thermal ALD of Ru on Ru(10-11) from Ru(C2H5)Cp(CO)2, then NH3, doses: 10 Pa for 2 s then 100 Pa for 10 s, with 5 s purges by a mean-field microkinetic model on rev-vdW-DF2 (worse than guessing on published processes) (remark: this model missed its lab check; the model has no sink for the precursor's carbon, so any that stays limits growth; no sign that the precursor is stable; rests on which adsorbates are assumed to crowd each other; the precursor may go on decomposing, so the real window may end far lower; the film may be impure) => atomic layer deposition window, upper temperature (scanned 50–400 °C) 400 °C
free-standing 4-cation-layer (0001) slab of hexagonal P-3m1 La2O3, indexed on a 3.9 × 3.9 × 6.1 Å cell, 2×2 cell, with 1 × (O replaced by 2 Cl) on each face per 53 Å² cell by HSE06 on r²SCAN+rVV10 geometries (remark: not checked against measurements; the film left that phase as it relaxed, and what it became depends on the search) => excess energy normalised to surface area, averaged over both sides, taking the crystal and free HCl and H2O at 0 K as zero -0.073 J/m^2, energy relative to the bulk hexagonal (P-3m1) phase and free HCl and H2O at 0 K -30.3 meV per cation, surface reaction energy for HCl on the bare film, per O swapped for 2 Cl with H2O eliminated (negative if downhill) -2.659 eV, magnitude of the vacuum potential step across the slab 0.00 eV
gaseous Zn(OiPr)2, name: diisopropoxozinc by binary-encounter-Bethe (BEB) theory on G0W0 levels//ωB97X-D3(BJ) (remark: not checked against measurements) => total EI cross section (10 eV) 0.0339 Å², total EI cross section (12 eV) 0.653 Å², total EI cross section (15 eV) 2.54 Å², total EI cross section (20 eV) 7.33 Å², total EI cross section (30 eV) 14.6 Å², total EI cross section (50 eV) 21.2 Å²
aqueous Si–N cleavage in a silicon nitride cluster model (ring SiF2NH(SiH2NH), site SiF2-NH, etching species OH⁻), 3 further explicit waters, etchant at 1 mol/L, associative path by ωB97M-V/C-PCM//B3LYP-D4 (remark: this method missed its lab check; the change with temperature is unreliable; ωB97M-V's Si-N barriers are far below those from measured etch rates) => lg(k/s⁻¹) per bond from Eyring theory at 80 °C and c(etchant) = 1 mol/L 5.8
shorted capacitor of tetragonal (P4mm) BaTiO3 (001) on SrO-ended SrRuO3(001) and under Ag(001), 17 cation planes thick, ending in TiO2, cubic perovskite SrRuO3 and fcc Ag strained to fit the film, abrupt single-domain model, polarized away from the top interface by PBEsol with a finer k-mesh on r²SCAN+rVV10 geometries (remark: the same calculation in HSE06 missed its lab check; sensitive to spin; carriers spilled into the film in r2SCAN+rVV10, so barriers and fields reflect a pinned band edge, not the interface) => electron barrier height for polarization directed away from the interface 0.01 eV, conduction-band offset from the electrode Fermi level (P toward the interface) 0.06 eV, Φp (P pointing away from the interface) 1.82 eV, hole injection barrier at the electrode to which the polarization points 1.76 eV
Al2O3(1-102) (α phase, clean surface), surface Al atom (bonded to 5 O, and to O of the adsorbate; 0.2 Å below the adsorbate-free surface's top heavy atom; Al-O 1.80 to 2.09 Å, Al-adsorbate O 1.85 Å) beside reacted acetylacetone (enol) (split into C5H7O2 (on Al) and H (on O)), coverage 0.82 per nm² by r²SCAN ΔSCF on r²SCAN+rVV10 geometries (remark: its calibration, in a metal, may not carry over; other products may be lower) => Al 2p3/2 core ionization energy (relative to the vacuum level of the surface with no adsorbate, calibrated using one experimental peak) 79.08 eV
S-substituted monoclinic HfO2(-111) (5.3 S/nm² on O sites, starting from the bare surface), recoil ejection of HfS3 from the surface, kick along the outward normal to the group HfS3 as a whole with ligands that it shared with its neighbours, which has 3 Hf-O and 5 S-Hf bonds to the surface and whose Hf lies 1.44 Å below the highest atom, 1.31 nm² cell at 0 K by r2SCAN (remark: not checked against measurements) => unrelaxed removal energy of neutral HfS3 (all atoms fixed) 17.39 eV
Al2O3/4H-SiC(0001) interface, Si atom (bonded to 1 H at 1.76 Å and 3 C at 1.83 to 1.87 Å; bonded to the added H; 6.1 Å into the 4H-SiC from the interface at the Si face (0001) of 4H-SiC) at interstitial H (charge +1; 4.6 Å into the 4H-SiC from the interface at the Si face (0001) of 4H-SiC) in a stack by HSE06 ΔSCF (remark: atoms' shifts narrowly missed their lab check; one small model of the interface; the frozen core made Si's shifts 12% too large in test molecules) => Si 2p XPS chemical shift from the mean binding energy in the defect-free 4H-SiC interior 1.16 eV
pristine Ni(111), ordered monolayer of the carboxylic acid C7HF5O2 (R-COOH → RCOO* + ½ H2, R = pentafluorophenyl), 2.75 molecules per nm², 1 per cell by rev-vdW-DF2 (remark: not checked against measurements) => reaction energy per molecule relative to the uncoated surface and gas-phase molecules (negative = favorable) -1.16 eV, monolayer formation energy per unit area from the uncoated surface and the gas (negative if favourable) -3.2 eV/nm², φ (uncoated substrate) 5.36 eV
TiC [Fm-3m], Ge migration by the vacancy mechanism, on C's site, paired with a vacancy of C, rich limits set by the pure elements or spontaneous vacancies, ignoring other compounds by optB86b-vdW on r²SCAN geometries (remark: the same calculation in r2SCAN missed its lab check; diffusion in real samples may be far faster) => Ti-rich activation energy for diffusion via equilibrium vacancies 2.57 eV, C-rich activation energy for diffusion via equilibrium vacancies 3.43 eV
(CH3)2NNH2* → CH3N(CH2)NH2* + H* on Ir(111) with 2.5 nm⁻² of preadsorbed N,N'-dimethylacetamidinate, 1.61 nm² cell, Me-amd: N,N'-dimethylacetamidinate by rev-vdW-DF2 (remark: this method missed its lab check on clean surfaces' barriers) => activation energy from the adsorbed reactant 0.76 eV
reaction RhCl3(g) + SiH3N(CH3)2(g) → Rh(N(CH3)2)Cl2(g) + SiH3Cl(g) (ligand exchange) by r²SCAN-D4//ωB97X-D3(BJ) (remark: not checked against measurements; a ground state's spin is unsure) => ΔH‡(298 K) relative to separated reactants on the triplet surface -81.0 kJ mol⁻¹
C [Fd-3m], interstitial C, net spin 1 μB at charge -1 and 0 μB at charge -2, in a metastable form at charge -1 by r2SCAN (remark: one charge would lose its carrier to a band; this method missed its lab check) => E(1−/2−) - E_VBM 4.39 eV, E_CBM - E(1−/2−) -0.03 eV
F-terminated β-Ga2O3(010) (11.6 F/nm²), reaction Ga(CF3COO)2* + F* + CF3COOH(g) → Ga(CF3COO)3* + HF(g) at a top Ga atom (originally bonded to 3 F and 2 O), 1.37 nm² cell by r²SCAN+rVV10 (remark: not checked against measurements; a state may be metastable; the surface is metastable, as it has a lower form) => ΔE_uptake of the ligand 0.27 eV
clean Ge(100)-p(2×2) with buckled dimers, C atom (bonded to 3 H and Al; one of 2 alike) of intact adsorbed AlMe2Cl, coverage 0.78 per nm² by r²SCAN on r²SCAN+rVV10 geometries (remark: at best metastable, as a reacted form is lower) => atoms-in-molecules (AIM) charge on C in the ground state -0.77 e, final-state partial charge on C from Bader analysis, including the charge of the core hole -1.36 e, adsorbate Bader electron gain in the core-hole state (overstates charge transfer) 0.21, range of initial-state C 1s core-level shifts among like atoms (max − min) 0.20 eV
H/Si(111) at a coverage of one H on every top-layer Si atom, etch step (*Si)GeF3 → *SiF + GeF2(g) (GeF2 leaving), 1.15 nm² cell by transition-state theory on rev-vdW-DF2//r²SCAN+rVV10 (remark: r2SCAN+rVV10 missed its lab check on barriers) => decadic logarithm of the rate coefficient in s⁻¹ for passage over the barrier at 25 °C -2.2, decadic logarithm of the rate coefficient in s⁻¹ for passage over the barrier at 250 °C 4.4, decadic logarithm of the rate coefficient in s⁻¹ for passage over the barrier at 600 °C 7.9
a-In–Ga–Zn–O with cation ratio In:Ga:Zn = 10:1:1, In atom (bonded to 6 O at 2.06 to 2.48 Å), defect-free, quenched sample 6 by HSE06 on r²SCAN geometries (remark: such values missed their lab check, which had only other elements; a learned potential made the glass) => ¹¹⁵In quadrupole coupling C_Q (eQV_zz/h) 338 MHz
regular network Al-O bond near the interface of a-SiO2 with an a-Al2O3 overlayer, 0.6 Å into the amorphous Al2O3 from interface 1, total charge 0, reaction: among the atoms of Al-O + HF, a step that breaks Al-O, Al-O, Al-F and O-H and forms Al-F, Al-F, O-H and O-H by RPBE (remark: one path at one site in one model; not checked against measurements) => EFS − EIS 0.10 eV
cubic boron arsenide, Ca interstitial defect, in the lowest form on its migration path by PBEsol (remark: not checked against measurements) => relaxation volume at charge +2, Fermi level at the top of the valence band 28.0 Å³, charge-state +2 relaxation volume, Fermi level pinned to the conduction band edge 25.8 Å³
W [Im-3m], kink in the step along [1-11] on the (110) surface, unreconstructed, from the vicinal (11 7 -2) surface with kinks 7.3 Å apart and terraces 8.7 Å wide by PBEsol => E_kink(unrelaxed) − E_kink(relaxed) 31 meV, total coordination deficit per kink relative to the straight step (r_cut = 3.28 Å) 0.67
amorphous In-Zn mixed oxide with a molar In-to-Zn ratio of 2:1, O atom (bonded to 3 In; 2.77 Å from the defect) at an O vacancy holding two H (charge 0; as two H on metals; the missing O was bonded to 3 In and 1 Zn; nearest metals In at 2.0 Å, In at 2.1 Å, In at 2.4 Å, Zn at 2.7 Å and In at 3.3 Å) by r2SCAN (remark: such values missed their lab check; a learned potential made the glass) => C_Q(¹⁷O) 4.90 MHz, asymmetry parameter of the nuclear quadrupole interaction 0.79
diffusion of the pair of substitutional Cl and a vacancy on N sites along the Σ3 (111)[1-10] symmetric tilt grain boundary in rock-salt TiN by r2SCAN (remark: not checked against measurements) => segregation energy referenced to the identical defect in bulk TiN (negative values favor segregation) -0.63 eV
beta-silicon nitride [P63/m, no. 176], H interstitial defect complexed with a H interstitial defect, net spin 1 μB at charge -1 and 0 μB at charge -2, in a metastable form at charge -2 by HISS (remark: one charge is never the lowest (negative U); a lower electronic state was found; the pair isn't bound at some charges; such values missed their lab check) => relaxation energy in charge state -1, from the equilibrium geometry of charge state -2 2.18 eV, Huang–Rhys factor in charge state -1, starting from the geometry of charge state -2 41, effective phonon energy ħΩ in charge state -1, along the -1/-2 configuration coordinate 50 meV, relaxation energy in charge state -2, from the equilibrium geometry of charge state -1 1.60 eV, Huang–Rhys factor in charge state -2, starting from the geometry of charge state -1 27, effective phonon energy ħΩ in charge state -2, along the -1/-2 configuration coordinate 55 meV
two-layer PtSSe on ZrS2 heterostructure in the AbC BaC stacking, with S-Pt-Se sequence from the bottom in the top layer, sites lettered from the bottom, anions in capitals, strained to a common lattice by HSE06-D3(BJ) on r²SCAN+rVV10 geometries (remark: not checked against measurements; sensitive to the layer spacing, which this method didn't relax) => total energy minus that of the AbC AcB-stacked structure 6.51 meV per unit cell
insertion ReCl5(g) + SiF2(g) → Re(SiClF2)Cl4(g) by ωB97X-D3(BJ) => Re–Cl distance in the product (broken bond) 3.67 Å, Mayer bond order between the formerly bonded Re and Cl atoms in the product 0.04, r(Re–Si) for the bond formed in the product 2.42 Å, Mayer's bond order for the new rhenium-silicon bond in the reaction product 1.00, r(Si–Cl) for the bond formed in the product 2.01 Å, Mayer's bond order for the new silicon-chlorine bond in the reaction product 1.25
the reactant complex of the gas-phase protolysis Sn(CH3O)(CH3)3 + CH3OH → Sn(CH3O)2(CH3)2 + CH4, singlet by PW6B95-D3(BJ)//ωB97X-D3(BJ) (remark: not checked against measurements) => ΔH_298 with respect to the isolated reactants -31.2 kJ mol⁻¹
H adatoms on the ferromagnetic Co(0001) face, the most weakly bound atom of an adsorbed layer of 10.5 H atoms/nm² (5 per cell), with the others left on the surface, most stable site by rev-vdW-DF2 => lowest of the three H normal-mode frequencies in a rigid host 889 1/cm, median of the three hydrogen vibration frequencies in the rigid-lattice approximation 996 1/cm, wavenumber ν̃ of the highest of three localised hydrogen vibrations in a static lattice 1167 1/cm
4H-SiC [P63mc], Pt on Si's site, 4H polytype, charge +2, on the Si site with 4 C at 1.89 to 1.90 Å, atom: Pt with 4 C at 2.00 to 2.03 Å, part of the defect by r2SCAN => QTAIM atomic charge of Pt in the ground state 0.41 e
surface reaction CH3I* → CH3* + I* over η2-CuAl(001) (Al/Cu termination, b < c < a setting) by harmonic transition-state theory on rev-vdW-DF2 (remark: this method missed its lab check on barriers) => log10 kf(200 °C) in s⁻¹ 7.7, log10 kf(300 °C) in s⁻¹ 8.5, log10 kf(400 °C) in s⁻¹ 9.0, log10 kb (s⁻¹ per site, unit coverages) at 300 °C -8.7, log10 of the fraction of gas-phase collisions with the surface that lead to reaction at 300 °C -1.4
a Si vacancy near the interface of SiO2 on relaxed Si0.25Ge0.75(001), 1.0 Å into the Si0.25Ge0.75 from interface 1, at a site bonded to 1 Ge + 1 O + 2 Si by r2SCAN (remark: one site in one model; a nearby site is lower; a lower state of another sort isn't counted; includes a wider rearrangement of the stack; its rebonding leaves an atom further out short of a bond; the same calculation in HSE06 missed its lab check) => disproportionation energy U_eff for 2 D^q → D^(q+1) + D^(q−1), q = 0 0.53 eV
indium phosphide [F-43m, no. 216], In vacancy at the P core of the 90° Shockley partial, Burgers vector 1/6⟨112⟩, line along ⟨110⟩, glide plane (111), core structure: glide set, with the double-period reconstruction, one defect per 16.7 Å of line by r2SCAN (remark: a neighbour fills the vacancy at the core or in the bulk) => distance of the lowest-energy site from the dislocation core centre, charge state -1 0.8 Å
the reaction SiH2CH3* → SiHCH3* + H* on Si/Ti-terminated Ti5Si3(0001) by rev-vdW-DF2 (remark: the program warned about an electronic state) => breaking Si-H bond distance at the TS 1.97 Å, magnitude of the imaginary vibrational wavenumber at the saddle point, slab kept rigid 516 1/cm, net Bader charge of the adsorbate at the transition state -1.06 e, ZPE(TS) − ZPE(reactant state) -0.05 eV